Calculated properties

compound	symmetry	system	method	remark	ω_max(Γ) [cm-1]
Mg6IrAg2	P-3m1	-	PBEsol	without LO-TO splitting	298
hexagonal Mn3Ge	P63/mmc	-2.25% [0001] uniaxial strain	HSE06	without LO-TO splitting	250
Sc2AlN3	I4/mmm	at 1.5 gigapascals	HSE06	without LO-TO splitting	754
Sr3TiAl2O9	P-3m1	+0.5% (0001) biaxial strain	r2SCAN	without LO-TO splitting	751
ZrTeS4	P2/m	[100]–[010] shear strain: +5.4%	r2SCAN+D3(BJ)	without LO-TO splitting	319
MgGa2GeN4	I-42m	-1.5% uniaxial strain along [001]	PBEsol	without LO-TO splitting	711
MgPb5SSe5	P2/m	+1.5% biaxial strain in the (001) plane	r2SCAN	without LO-TO splitting	204
CaPbSe2	P4/mmm	-	r2SCAN	without LO-TO splitting	159